With HSE06+D3, we obtain for ilmenite-type TlSbO3 a calculated band gap Eg of 3.35 eV.
Calculations on sodium trifluorostannate [#62] with r2SCAN yield a calculated band gap Eg of 4.06 eV.
With PBEsol, we obtain for MgBe3 [Pm-3m] a calculated band gap Eg of 0.00 eV.
Calculations on LiAlO2 [Ia-3d] with HSE06 yield a calculated band gap Eg of 6.08 eV.
With HSE06, we obtain for Sc2SeS2 [#71] a calculated band gap Eg of 2.13 eV.
Calculations on spinel nickel germanate with r2SCAN+U yield a calculated band gap Eg of 2.82 eV.
Calculations on Y3Mg [R-3m] with r2SCAN yield a calculated band gap Eg of 0.00 eV.
Calculations on YCo2Si2 [#139] with r2SCAN yield a calculated band gap Eg of 0.00 eV.
With HSE06, we obtain for Tl2TiWO6 [#74] a calculated band gap Eg of 0.39 eV.
Calculations on Pb3SnGe4Te8 [#160] with HSE06 yield a calculated band gap Eg of 0.72 eV.
Calculations on Li2Mn2OF6 [#2] with r2SCAN+U yield a calculated band gap Eg of 1.80 eV.
Calculations on ReRu2GaSn4 [P-4n2] with r2SCAN yield a calculated band gap Eg of 0.53 eV.
Calculations on SrY2H4O2 [I4/mmm] with HSE06 yield a calculated band gap Eg of 1.61 eV.
With HSE06, we obtain for LaDy2BiThO4Te [#99] (remark: 4f levels left out) a calculated band gap Eg of 0.18 eV.
Calculations on Rb2TeSeS [#9] with DD-r2SCANH with spin-orbit coupling yield a calculated band gap Eg of 2.00 eV.
With HSE06, we obtain for SrHg3Ti4O12 [#146] a calculated band gap Eg of 2.94 eV.